compound; symmetry; case; theory; remark; result
perovskite BaZrO3 with 2 Ta for Zr and 1 Ba vacancy in 8 formula units; -; lowest arrangement found, stress-free, space group R-3m, pseudocubic axes a ≤ b ≤ c; PBEsol on r²SCAN+rVV10 geometries; not checked against measurements; "average BEC of Ba along a 2.73 e; average Z*bb(Ba) 2.73 e; avg. Ba Born effective charge (BEC, cc component) 2.73 e; average BEC of Zr along a 6.31 e; average Z*bb(Zr) 6.31 e; avg. Zr Born effective charge (BEC, cc component) 6.31 e"
adsorbed AlCl on the (100) surface of rhodium; -; surface cell area 1.16 nm²; rev-vdW-DF2; -; "Φ at 0.9 adsorbates per nm² 5.79 eV; mean Bader charge per adsorbate at 0.9 per nm² 1.12 e; Φ at 6.9 adsorbates per nm² 6.79 eV; mean Bader charge per adsorbate at 6.9 per nm² 1.18 e; Φ at 8.6 adsorbates per nm² 5.66 eV; mean Bader charge per adsorbate at 8.6 per nm² 1.16 e"
Al2O3/SiO2 on Si(001); -; "Si dangling bond (backed by two Si and one O) (charge 0; spin moment 1 μB; 0.6 Å into the Si from the Si/SiO2 interface at the channel's upper face; nearest its centre are Si at 0.0 Å, O at 1.6 Å and Si at 2.3 Å) in a stack"; PBEsol on HSE06 geometries; "atoms' shifts narrowly missed their lab check; one small model of the interface"; "defect-induced initial-state O 1s core-level shift for one atom 3.7 Å from the defect center 0.02 eV; defect-induced Si 2p core-level binding energy shift (initial-state approximation, mean of 2 atoms at 3.8 Å from the defect centre) 0.01 eV; defect-induced Si 2p core-level binding energy shift (initial-state approximation, mean of 2 atoms at 3.9 Å from the defect centre) 0.00 eV; defect-induced initial-state O 1s core-level shift for one atom 3.9 Å from the defect center -0.01 eV; defect-induced initial-state O 1s core-level shift for one atom 4.1 Å from the defect center 0.04 eV; defect-induced O 1s core-level binding energy shift (initial-state approximation, mean of 2 atoms at 4.2 Å from the defect centre) 0.01 eV"
amorphous indium-zinc oxide (1:1 In:Zn); -; "In atom (neighbours O at 2.04, 2.11, 2.12, 2.14 and 2.28 Å; nearest metal Zn at 3.04 Å; 2.24 Å from the defect) at an O vacancy with one H 2.7 Å away (charge 0; as H on metal; the missing O was bonded to 2 In and 1 Zn; the metals nearest to the vacant site are In at 1.7 Å, Zn at 2.1 Å, In at 2.2 Å, In at 3.1 Å and Zn at 3.7 Å)"; HSE06 on r²SCAN geometries; "not checked against measurements; a learned potential made the glass; this method's Ga and In couplings were 30 to 70% too small in two measured radicals; the isotropic part lacks core polarization; this form is never the stable one in HSE06"; "isotropic hyperfine parameter a for In-115 27.0 MHz; smallest-magnitude eigenvalue of the In-115 hyperfine matrix 19.1 MHz; middle eigenvalue of the In-115 hyperfine matrix (ordered by magnitude) 20.0 MHz; ¹¹⁵In hyperfine coupling tensor principal component (largest in magnitude) 42.0 MHz"
interstitial H near the interfaces of the Si(001)/SiO2/ZrO2 stack; -; 1.4 Å into the amorphous SiO2 from interface 2, the first interface of SiO2 with ZrO2, bonded to 1 O at charge +1, bonded to 3 Zr at charge -1, Fermi level at the VBM of Si, against H2 molecules; HISS; "one site in one model; its depth differs with its charge; not checked against measurements"; E_f (q = -1) 1.85 eV
reaction Ru(C2H5)Cp(CO)2* → Ru(C2H5)Cp(CO)* + CO* on Ru(10-15) precovered with 8.9 NH per nm²; -; surface cell area 1.69 nm²; harmonic transition-state theory on r²SCAN+rVV10//rev-vdW-DF2; "the same calculation in rev-vdW-DF2 missed its lab check on clean surfaces' barriers; may be too fast, as any rise to the separated fragments isn't counted"; "log10 of the rate constant of the forward reaction in s⁻¹ at 200 °C 7.7; log10 of the rate constant of the forward reaction in s⁻¹ at 300 °C 8.8; log10 of the rate constant of the forward reaction in s⁻¹ at 400 °C 9.5; log10 of the reactive sticking coefficient at 300 °C, neglecting site blocking by the layer 0.0"
Zr at the coincidence interface of Cu(111) with Al-terminated α-Al2O3(0001); -; substituting on the most open Cu site, one solute atom per 0.72 nm², matched at 13:4 surface cells, rotated by 13.9°, Al2O3 strained by -4.2% and -4.2%; r²SCAN; "not checked against measurements; an idealized interface, with no sites tried inside the Al2O3; the cell's two interfaces act on each other across the thin layer; the solute relaxes over 1 Å off that site"; E_seg relative to a substitutional site in bulk Cu (negative if bound) -2.46 eV
Mo2C; Pbcn, no. 60; O diffusing interstitially, parallel to [001] (fastest direction), O2 pressure of 1 bar, dilute-solution approximation, ignoring compound precipitation; PBEsol + harmonic transition-state theory on rescaled r²SCAN geometries and vibrations; "not checked against measurements; the lowest interstitial has a host atom off its site, which may take a high barrier to reach; in the undisturbed crystal it would dissolve less, bind to vacancies more strongly and perhaps move faster; reaching this path from the most stable site may cost more"; "log₁₀ of the permeability Φ (atoms m⁻¹ s⁻¹) at 400 °C 13.4; log₁₀ of the permeability Φ (atoms m⁻¹ s⁻¹) at 800 °C 14.9"
amorphous mixed oxide of indium, gallium and zinc in the atomic proportions 2:1:3; -; "Zn atom (bonded to 4 O and 1 H; to 4 O without the defect; 2.09 Å from the defect) at an O vacancy holding one H (charge -1; as H on metal; the missing O was bonded to 1 In and 2 Zn; nearest metals Zn at 1.2 Å, In at 1.8 Å, Zn at 2.0 Å, Zn at 3.2 Å and Zn at 3.3 Å)"; LAK on r²SCAN geometries; "such values missed their lab check; a learned potential made the glass; it may ionize in a larger cell; metals trap two of the electrons, and in HSE06 such forms are almost never as stable as charge +1"; ⁶⁷Zn NQCC (C_Q) -20.1 MHz
ZrB2; P6/mmm, no. 191; Na diffusing interstitially; RPBE on r²SCAN geometries; not checked against measurements; "in-plane migration barrier, (001) plane 0.71 eV; migration energy for three-dimensional diffusion 1.78 eV"
2H-MoTe2:I (P63/mmc, [I] = 2.6×10²⁰ cm⁻³, 1% of Te sites); -; periodically doped bulk layered solid, neutral dopants, cell held at the pristine r2SCAN+rVV10 size and shape, no spin-orbit interaction; TASK on r²SCAN+rVV10 geometries; the same calculation in HSE06 missed its lab check; "Moss–Burstein shift from rigid-band filling of the pure host to the same electron concentration 0.032 eV; electron optical mass (pristine host, rigid-band model, same carrier concentration) 0.692 mₑ; unscreened plasma frequency ħω_p (rigid-band model of the undoped host, same electron density) 0.719 eV"
a-InGaZnO4 with 6.9 surface OH sites per nm²; -; "loss peak (mostly the bend of OH bonded to Ga and In; the lower in wavenumber of 2 such) in the infrared difference spectrum (after less before, reacting groups only, field normal to the surface, 20 cm-1 line width) of the step O-H* + O-WF5* → (O)2WF4* + HF (earlier: WF6 binds at O-H and loses F as HF), cell area 1.2 nm²"; r²SCAN+rVV10; "not checked against measurements; one small patch, and a learned potential made the glass; the product may have lower forms"; integrated IR intensity of a single line as high as the loss peak, per cell 1.8 km/mol
Si2N2O on Si(001); -; "N atom (bonded to 3 Si at 1.76 to 1.78 Å; 2.4 Å from the defect's centre; 0.2 Å into the Si from the interface) at an O vacancy (charge 0; 0.5 Å into the amorphous Si2N2O from the interface) in a stack"; PBEsol ΔSCF on HSE06 geometries; "atoms' shifts narrowly missed their lab check; one small model of the interface; includes this model's interface dipole"; "N 1s chemical shift from the average binding energy in the bulk-like region of the amorphous Si2N2O in the absence of the defect -0.35 eV; initial-state component of the N 1s binding-energy shift, referenced to the average peak position inside the pristine a-Si2N2O 0.45 eV; ΔBE(N 1s), final-state component, w.r.t. avg. BE inside defect-free a-Si2N2O -0.80 eV"
first intermediate on the reaction path for Ge–O cleavage by HF2⁻(aq) in GeO2 modeled as the Ge(OGeH3)2(OH)-OGeH3 cluster; -; "3 further explicit waters, etchant at 1 mol/L, associative path; at this point: adduct"; ωB97M-V/SMD//B3LYP-D4; -; "Ge–O(leaving group) Wiberg bond index 0.53; intrinsic atomic orbital (IAO) charge on the Ge center 1.72 e; intrinsic atomic orbital (IAO) charge of the departing oxygen -0.86 e; Ge-F Wiberg bond order (new bond) 0.43"
4H-SiC; -; (Mg_{Si}–Ti_{Si}) defect complex, 4H polytype, charge -1, spin 1/2, on the quasi-cubic site of Si and the quasi-cubic site of Si, about C1 symmetry, nucleus: Ti with 4 C at 1.92 to 2.03 Å, part of the defect, 4.97 Å from the atom with the most spin; HSE06; -; "Voronoi spin population of the atom 0.036 electrons; atomic d spin population ρd (PAW sphere) 0.037 electrons"
bixbyite In2O3; Ia-3; Zn on In's site next to interstitial H, on the In site with 6 O neighbours at a mean 2.19 Å, net spin 1 μB at charge +1 and 0 μB at charge 0, in a metastable form at charge +1; DD-r²SCAN; -; "ΔQ (+1/0) 3.28 amu^½ Å; maximum atomic displacement between charge states +1 and 0 0.28 angstrom"
hydroxylated α-Al2O3(0001) surface bearing 15.3 bridging OH per nm²; -; "reaction O-H* + (O)2SiCl2* → (O)3SiCl* + HCl (later ligand exchange; following O-H* + SiCl4 → O-SiCl3* + HCl and then O-H* + O-SiCl3* → (O)2SiCl2* + HCl; the grafted Si is bonded to two O of the surface), 1.37 nm² supercell"; transition-state theory on RPBE//r²SCAN+rVV10; r2SCAN+rVV10 missed its lab check on barriers; "log10 of the first-order rate constant for barrier crossing in 1/s at 100 °C 8.7; log10 of the first-order rate constant for barrier crossing in 1/s at 200 °C 9.6; log10 of the first-order rate constant for barrier crossing in 1/s at 300 °C 10.1; log10 of the first-order rate constant for barrier crossing in 1/s at 400 °C 10.5"
oxygen vacancy with incorporated sulfur near the interface between amorphous Al2O3 and the amorphous InGa3Zn2O8 beneath it; -; 0.7 Å deep in a-Al2O3, measured from interface 1; HISS; "one site in one model; the passivant doesn't stay bonded at the defect; the defect moves or rebonds away from this site; includes a wider rearrangement of the stack; an unsure charge correction; its depth differs with its charge; the same calculation in HSE06 missed its lab check"; +6/+2 trap level above the valence band edge of amorphous InGa3Zn2O8 2.21 eV
Cu; Fm-3m, no. 225; pair of substitutional nickel (replacing copper) and interstitial carbon atoms, supercell, N_sites = 108; RPBE on rescaled r²SCAN geometries; not checked against measurements; Eb of the most stable configuration found (Eb > 0 for attraction) 0.489 eV
HfZrO4; Pc, no. 7; (N_{O}–N_{O}) defect complex, ordered alloy, ground-state structure in each charge state; HSE06; "the supercell may bias an open shell's anisotropy; not checked against measurements"; "linear strain dependence of the formation energy under in-plane biaxial tension on (001), defect charge +1, Fermi level pinned at the valence band edge -62 meV/%; dE_f/dε (uniaxial stress ∥ [100], tensile ε > 0, q = +1, EF = E_VBM) 15 meV/%"
amorphous indium-gallium oxide (3:1 In:Ga); -; "O atom (bonded to 3 In; 2.75 Å from the defect) at an O vacancy (charge 0; the missing O was bonded to 3 In; nearest metals In at 1.6 Å, In at 2.2 Å, In at 2.6 Å, In at 2.8 Å and Ga at 3.0 Å)"; r²SCAN; "such values missed their lab check; a learned potential made the glass"; "C_Q(¹⁷O) 5.34 MHz; η (EFG) 0.27"
bare (10-10) surface of AlN; -; ordered monolayer of the phosphonic acid C12H27O3P (R-PO(OH)2 → RPO3H* + H*, R = dodecyl, H* on a surface anion); BEEF-vdW on rev-vdW-DF2 geometries; "this kind of calculation missed its lab check; at one density or more, protons moved, so the layer isn't quite the equation's product; at one density or more, the molecules pull a cation off the surface, and may etch it"; surface coverage that minimizes the energy per molecule (out of 2.59, 3.24 and 4.32) 3.24 molecules/nm²
clean Ge(001)-(2×1) surface; -; band of the antisymmetric P-H stretch of PH2 bonded to Ge (one mode per cell) at the reacting site after the step PH3(g) → PH2* + H* (at the two atoms of one dimer (bare Ge and bare Ge)), cell area 2.6 nm²; rev-vdW-DF2; "not checked against measurements; the product may have lower forms"; infrared intensity I⊥ (per cell, field perpendicular to the surface plane) 2.8 km/mol
CaF2; Fm-3m; Y on Ca's site, net spin 1 μB at charge 0 and 0 μB at charge -1, in a metastable form at charge 0; HISS; "one charge is never the lowest (negative U); such barriers missed their lab check, and real ones can be far lower"; "classical electron-capture energy barrier from the crossing of the configuration-coordinate curves, initial charge 0 0.01 eV; Marcus barrier for conduction-band electron capture by the 0 charge state 0.01 eV"